crystal	space group	system	theory	result
AlCu$_{2}$Ta	P4mm, No. 99	-	MACE-MPA-0 (machine-learned potential)	frequency of the lowest Γ-point optical mode (negative values denote imaginary frequencies) 106.0 1/cm
A15 trichromium silicide	-	-2.4% (110) biaxial strain	PET-OMat-S (machine-learned potential)	frequency of the lowest Γ-point optical mode (negative values denote imaginary frequencies) 214.6 1/cm
TlRh$_{2}$CaSi	I4mm, No. 107	5 GPa	DFT-PBEsol	frequency of the lowest Γ-point optical mode (negative values denote imaginary frequencies) 106.1 1/cm
Ga$_{3}$InP$_{2}$Sb$_{2}$	R3m, No. 160	shear strain of +3% between the [11$\bar{2}$0] and [1$\bar{1}$00] directions	PET-OMAD-S (machine-learned potential)	frequency of the lowest Γ-point optical mode (negative values denote imaginary frequencies) 28.71 1/cm
NiAs-type CuSn	-	under biaxial strain of +2.4% in the (10$\bar{1}$0) plane, other dimensions fixed	HSE03	frequency of the lowest Γ-point optical mode (negative values denote imaginary frequencies) 87.73 1/cm
Ga$_{2}$In$_{5}$P$_{5}$As$_{2}$	R3m, No. 160	-0.75% (0001) biaxial strain	DFT-PBEsol	frequency of the lowest Γ-point optical mode (negative values denote imaginary frequencies) 29.21 1/cm
ZnPb$_{5}$S$_{5}$Te	Cm, No. 8	-	DFT-r2SCAN	frequency of the lowest Γ-point optical mode (negative values denote imaginary frequencies) 29.25 1/cm
BiNbK$_{2}$O$_{6}$	Fm$\bar{3}$m, No. 225	-	PET-OMAD-S (machine-learned potential)	frequency of the lowest Γ-point optical mode (negative values denote imaginary frequencies) 77.08 1/cm; mean κ$_{lat}$ (T = 300 K) 6.472 W/(m K); isotropic average of the lattice thermal conductivity tensor at 300 K in the absence of isotopic disorder 6.486 W/(m K)
RbAgPo	P4/nmm	-	PET-MAD-S 1.6 (machine-learned potential)	frequency of the lowest Γ-point optical mode (negative values denote imaginary frequencies) 24.95 1/cm
ordered GaTe$_{0.75}$Se$_{0.25}$	Pm, No. 6	-	PET-OMat-S+D3(BJ) (machine-learned potential)	frequency of the lowest Γ-point optical mode (negative values denote imaginary frequencies) 42.65 1/cm
Rh$_{4}$TiTa$_{3}$	I4/mmm, No. 139	-	PET-OMat-S (machine-learned potential)	frequency of the lowest Γ-point optical mode (negative values denote imaginary frequencies) 47.80 1/cm
AlNaSe$_{2}$	P$\bar{3}$m1, No. 164	-	DFT-HSE06	frequency of the lowest Γ-point optical mode (negative values denote imaginary frequencies) 121.6 1/cm
InPdRuCd	F$\bar{4}$3m, No. 216	-	DFT-PBEsol	frequency of the lowest Γ-point optical mode (negative values denote imaginary frequencies) 145.3 1/cm
OsAs$_{4}$	C222$_{1}$, No. 20	-	DFT-PBEsol	frequency of the lowest Γ-point optical mode (negative values denote imaginary frequencies) 94.35 1/cm
Co$_{3}$Fe$_{2}$Mn	P4/mmm, No. 123	-	DFT-HSE06	frequency of the lowest Γ-point optical mode (negative values denote imaginary frequencies) 152.9 1/cm
Mo$_{2}$SrSi$_{2}$C	P4/mmm, No. 123	-	DFT-HSE06	frequency of the lowest Γ-point optical mode (negative values denote imaginary frequencies) 140.8 1/cm
Ba2Ca2SiGeS8	Pm	-	DFT-PBEsol	frequency of the lowest Γ-point optical mode (negative values denote imaginary frequencies) -65.74 1/cm
Pd$_{3}$Co	P4/mmm, No. 123	under biaxial strain of +2% in the (001) plane, other dimensions fixed	MEAM (force field)	frequency of the lowest Γ-point optical mode (negative values denote imaginary frequencies) 94.01 1/cm
vanadium(II) oxide	P4/nmm, No. 129	-	HSEsol	frequency of the lowest Γ-point optical mode (negative values denote imaginary frequencies) 56.52 1/cm
VLiSe$_{3}$	Cm, No. 8	-	BEEF-vdW	frequency of the lowest Γ-point optical mode (negative values denote imaginary frequencies) 65.59 1/cm
Ga$_{2}$AlRb$_{3}$O$_{6}$	C2/m, No. 12	-	MACE-MPA-0 (machine-learned potential)	frequency of the lowest Γ-point optical mode (negative values denote imaginary frequencies) 69.20 1/cm
trigonal potassium hexahydridosilicate	-	-	r2SCAN+D3(BJ)	frequency of the lowest Γ-point optical mode (negative values denote imaginary frequencies) 119.2 1/cm; mean clamped-ion dielectric constant 3.094; static refractive index n(0) averaged over directions 1.759; optical birefringence (extraordinary minus ordinary) -0.051
LaPd2Au4	I4/mmm	-	PET-MAD-S 1.6 (machine-learned potential)	frequency of the lowest Γ-point optical mode (negative values denote imaginary frequencies) 47.66 1/cm
Li$_{4}$OCl$_{2}$	I4/mmm, No. 139	-	r2SCAN+D3(BJ)-ATM	frequency of the lowest Γ-point optical mode (negative values denote imaginary frequencies) 134.8 1/cm; mean clamped-ion dielectric constant 2.893; static refractive index n(0) averaged over directions 1.701; optical birefringence (extraordinary minus ordinary) -0.004
trigonal barium silicide	-	shear strain of +5.4% between the [0001] and [1$\bar{1}$00] directions	DFT-r2SCAN	frequency of the lowest Γ-point optical mode (negative values denote imaginary frequencies) 112.6 1/cm; e-ph coupling constant 0.366; mean free path of electrons at 300 K 8.667 nm
Sn$_{4}$ZrY	F$\bar{4}$3m, No. 216	-	DFT (LDA)	frequency of the lowest Γ-point optical mode (negative values denote imaginary frequencies) -70.75 1/cm
Zn$_{3}$Cd$_{3}$SeTe$_{5}$	P3m1, No. 156	-	PET-MAD-S 1.6 (machine-learned potential)	frequency of the lowest Γ-point optical mode (negative values denote imaginary frequencies) 20.98 1/cm
PdSi2	I4/mcm	on the lattice of CoSi2	DFT-HSE06	frequency of the lowest Γ-point optical mode (negative values denote imaginary frequencies) -69.71 1/cm
BaAsF	Cmcm	-2% biaxial strain in the (001) plane	DFT-PBEsol	frequency of the lowest Γ-point optical mode (negative values denote imaginary frequencies) 84.36 1/cm
NiMn$_{2}$CoFe$_{2}$	P4mm, No. 99	-	MACE-MPA-0 (machine-learned potential)	frequency of the lowest Γ-point optical mode (negative values denote imaginary frequencies) 100.3 1/cm
GaNa$_{4}$Br$_{5}$	I4/m, No. 87	-	DFT-HSE06	frequency of the lowest Γ-point optical mode (negative values denote imaginary frequencies) 38.01 1/cm
Lu2CrO6	I-42m	+1.5% shear strain between [110] and [001]	DFT-PBEsol	frequency of the lowest Γ-point optical mode (negative values denote imaginary frequencies) 73.44 1/cm; mean clamped-ion dielectric constant 4.688; static refractive index n(0) averaged over directions 2.165